Simulation summary

Within isotropic Eliashberg theory in PBEsol, calcium diazenide (space group I4/mmm) is found to have a superconducting temperature by isotropic Eliashberg theory of 0.9 K.
Within r²SCAN, Ce2RuN3H (space group Immm) (remark: the magnetic order is undecided) is found to have a largest atomic moment of 0.12 μB, a magnetisation of 0.05 T, a size of the spin polarisation at Fermi level of 29 % and a lead of parallel spins over the best other order of 0.0 meV per magnetic atom.
Within HSE06+D3, cubic perovskite KCaH3 is found to have a magnetic moment of 0.00 μB per atom.
Within r2SCAN+rVV10, Cs4SnSiP4 (space group I222) is found to have a volume of 34.5 Å³ per atom.
YbZr3Ag2 (space group P4/mmm) was studied in anisotropic Eliashberg theory in PBEsol, where its superconducting temperature by anisotropic Eliashberg theory equals 2.8 K.
Within r2SCAN, from the optical spectrum, SrNiGe2 (space group Cmcm) is found to have a plasma energy of the free electrons of 4.55 eV.
Within r²SCAN, NaCa3N (space group P3m1) is found to have a phonon-limited resistivity at 300 K along the best direction in r2SCAN of 6.22 μΩ cm, a ratio of the highest to the lowest resistivity by direction in r2SCAN of 40.68, a phonon-limited resistivity at 77 K by Ziman's formula in r2SCAN of 1.44 μΩ cm, a rise of the phonon-limited resistivity with temperature at 300 K in r2SCAN of 0.37 % per K, a Drude lifetime of the electrons at 300 K in r2SCAN of 53.1 fs and a plasma energy in r2SCAN of 3.16 eV.
YPd3Pt2 (space group P6/mmm) was studied in GGA-PBE, where its magnetic moment equals 0.00 μB per atom.
Cs3Bi2Br9 (space group P-3m1) was studied in r2SCAN+rVV10, where its formation energy equals -1.42 eV per atom.
tungsten oxytribromide (space group C2/m) was studied in r2SCAN+rVV10, where its density equals 5.86 g/cm³, its energy above competing phases equals -15 meV/atom and its cohesive energy equals 4.22 eV/atom. When WOBr3 (phase not stated) is measured, the density is 5.87 g/cm³.
SiHBr (space group Pmmn) was studied in r2SCAN+D4, where its formation energy equals -0.34 eV per atom.
LiZn2BO4 (space group Pmc21) was studied in an optimally tuned hybrid with spin-orbit coupling, where its calculated band gap equals 6.18 eV.
Within HSE, LiTm2PS2 (space group R3m) (remark: 4f levels left out) is found to have a calculated band gap of 1.51 eV.
Within r²SCAN, BePdF4 (space group I-4) (temperature: 300) is found to have a lattice thermal conductivity in its best direction at 300 K by the Boltzmann equation in r2SCAN of 10.78 W/(m K), a lattice thermal conductivity in r2SCAN at 300 K in the worst direction of 2.83 W/(m K), a ratio of the lattice thermal conductivity in r2SCAN at 300 K in the best direction to that in the worst of 3.8, a mean lattice thermal conductivity with one isotope of each element at 300 K by the Boltzmann equation in r2SCAN of 8.20 W/(m K), a mean width of the phonons, as a share of their frequency, in r2SCAN at 300 K of 1.8 % and a share of the lattice thermal conductivity that is tunnelling between modes at 300 K by the Boltzmann equation in r2SCAN of 2 %.
Within r2SCAN+U, Li2CrF6 (space group P42/mnm) is found to have a density of 3.26 g/cm³ and an energy above competing phases of -51 meV/atom.
Within r²SCAN, SbPSe3 (space group P3) is found to have a density of 4.59 g/cm³, an energy above competing phases of 93 meV/atom and a cohesive energy of 2.81 eV/atom.
ScZrTe2 (space group P-6m2) was studied in GGA-PBEsol (remark: the magnetic order is undecided), where its largest atomic moment equals 0.18 μB, its magnetisation equals 0.05 T, its size of the spin polarisation at Fermi level equals 27 % and its lead of parallel spins over the best other order equals 2 meV per magnetic atom.
Within a learned potential, quasi-harmonic to first order, on a structure that the potential relaxed and DFT didn't, MgIr2Zn (space group Fm-3m) is found to have a thermal expansion along c at 300 K by a learned potential of 10.9 10⁻⁶/K.
SrAc2Te3 (space group Immm) was studied in r2SCAN+rVV10, where its width of the clear window above the lowest plasmon equals 0.69 eV, its width of the hyperbolic range of photon energy equals 0.00 eV, its chroma C* equals 18, its lightness L* equals 33, its redness a* equals 4 and its yellowness b* equals -17.
TiCuAl2 (space group P4/mmm) was studied in r²SCAN, where its density equals 4.75 g/cm³, its energy above competing phases equals -8 meV/atom, its cohesive energy equals 4.35 eV/atom and its states at Fermi level equals 0.43 per eV per atom.
WSeBr4 (space group Cc) was studied in r2SCAN+rVV10, where its density equals 5.31 g/cm³, its energy above competing phases equals 16 meV/atom and its cohesive energy equals 3.35 eV/atom.
Within r²SCAN, NaCaLuH6 (space group P-6) is found to have a volume of 10.8 Å³ per atom.
In2TeSe (space group P63mc) was studied in HSE, where its magnetic moment equals 0.00 μB per atom.
Within r2SCAN+rVV10, AgTi4S8 (space group P2/m) is found to have a magnetic moment of 0.00 μB per atom.